* ordered LiCaBr0.5Cl2.5 (#1): r2SCAN calculated lowest direct band-gap energy E_dir 6.088 eV